We ran PBEsol on Pd$_4$GeSi (No. 187) and found that its volume per atom is 14.2 Å3/atom.
When unstrained Ta2O5 (orthorhombic) is measured, the band gap is 4.1 eV. We ran r2SCAN+rVV10 on B-Ta$_2$O$_5$ (+2.25% biaxial strain in (010), no Poisson relaxation) and found that its calculated energy gap is 3.33 eV.
When LiBiTi2O6 (R3) (+1% biaxial strain in the (0001) plane) is calculated with PBEsol, the hole effective mass (harmonic mean over directions) is 2.020 m0, the E$_{strain}$ is 1.902 meV/atom and the mean in-plane stress σ$_∥$ (positive = tensile) is 2.685 GPa.
We ran PBEsol on K$_2$BaMgP$_2$O$_8$ (No. 164) and found that its electron effective mass m* is 0.45 m0.